DFT results

Compound & Space group & Case & Theory & Remark & Result & experiment \\
\hline
Mn3Fe2Co2 & Fmmm & +2.4% uniaxial strain along [001], other dimensions held & r2SCAN & - & theoretical band gap 0.00 eV & - \\
Cl$_{2}$PbSSr & P2/m & - & r2SCAN & doubtful: it includes the strain energy of another functional's geometry & ΔH$_{f}$ -1.86 eV per atom & - \\
CoIn$_{3}$Pt$_{2}$ & P$\bar{3}$m1 & - & PET-OMat-S (machine-learned potential) & - & mean atomic volume 17.7 A^3/atom & - \\
Mg$_{2}$O$_{6}$TiZr & R3 & +3% (11$\bar{2}$0) biaxial strain & r2SCAN & - & optical absorption threshold at 10 per micron 4.139 eV; reflectivity at 589 nm 13.93 %; refractive index n (λ = 589 nm) 2.191; 589 nm extinction coefficient 0.000; refractive index n (λ = 193 nm) 2.255; 193 nm extinction coefficient 1.169 & - \\
Cu6Hf2TaAs6 & P-31m & -1.5% biaxial strain in the (11-20) plane & optPBE-vdW & - & average DOS within approximately ±0.4 eV of the Fermi level 0.390 states/eV per atom; E(ε) − E(0) 3.584 meV/atom; mean in-plane normal stress in the tension-positive convention -2.205 GPa & - \\
Hg$_{2}$Se$_{7}$Zn$_{5}$ & R3m & - & r2SCAN & - & ΔH$_{f}$ -0.65 eV per atom & - \\
Cr$_{2}$PdTe$_{4}$ & C2/m & - & PET-OMat-S (machine-learned potential) & not the ground state & G$_{VRH}$ 21.00 GPa; isotropic Young's modulus in the Voigt–Reuss–Hill (VRH) scheme 55.36 GPa; ν$_{VRH}$ 0.318; polycrystalline longitudinal sound velocity 3.321 km s⁻¹; isotropic aggregate V$_{S}$ 1.716 km s⁻¹; θ$_{D}$ from the mean sound velocity 198.4 K & - \\
BAl2P2As & P3m1 & - & PBEsol & doubtful & effective mass of electrons 0.31 m_e & - \\
SeSnSr$_{3}$ & Pm$\bar{3}$m & - & vdW-DF2 & - & polycrystalline longitudinal sound velocity 3.514 km s⁻¹; isotropic aggregate V$_{S}$ 2.003 km s⁻¹; θ$_{D}$ from the mean sound velocity 191.2 K & - \\
CdCl$_{6}$Na$_{2}$Sn & R3 & - & WC & - & hole eff. mass (directional harmonic avg.) 1.732 m_e & - \\
AuNi$_{3}$SbSn$_{2}$ & Cm & - & TM & - & average DOS within approximately ±0.2 eV of the Fermi level 0.471 states/eV per atom & - \\
Ca2PN3 & Cmce & - & PBEsol+D3(BJ) & doubtful: it includes the strain energy of another functional's geometry & ΔH$_{f}$ -1.57 eV per atom & - \\
CoY$_{3}$ & Cmcm & pressure: 6 GPa & PBEsol & - & theoretical band gap 0.00 eV & CoY3 (Pnma) at ambient pressure: band gap = 0 eV (a metal, no gap) \\
AsSc & Pm$\bar{3}$m & same cell size and shape as ScSb & WC & doubtful & Fermi-surface average of v$_{F}$ 2.824 10⁵ m/s & - \\
BiS$_{3}$Y$_{4}$ & I4/mmm & - & vdW-DF3-opt1 & - & theoretical band gap 0.00 eV & - \\
BeCaO2 & I-42d & +1% biaxial strain in the (001) plane & r2SCAN & - & optical absorption threshold at 10 per micron 6.187 eV; reflectivity at 589 nm 9.247 %; refractive index n (λ = 589 nm) 1.874; 589 nm extinction coefficient 0.000; refractive index n (λ = 193 nm) 2.575; 193 nm extinction coefficient 0.357 & - \\